r2SCAN gives rocksalt TiN [Fm-3m] a phonon-limited resistivity at 300 K along the best direction in r2SCAN of 16.48 μΩ cm, a ratio of the highest to the lowest resistivity by direction in r2SCAN of 1.00, a phonon-limited resistivity at 77 K by Ziman's formula in r2SCAN of 1.19 μΩ cm, a rise of the phonon-limited resistivity with temperature at 300 K in r2SCAN of 0.435 % per K, a Drude lifetime of the electrons at 300 K in r2SCAN of 4.8 fs and a plasma energy in r2SCAN of 7.86 eV. As measured, it has a plasma energy of 7 eV.

r2SCAN gives the (211) face of Mo3Co2N [P4_132] a work function of 4.01 eV.

r2SCAN+rVV10 gives the (10-12) surface of In2Bi [P63/mmc] a work function of 4.10 eV.

HSE06 predicts that Ag2HgSiTe4 [I-42m] has a calculated least direct gap of 0.68 eV.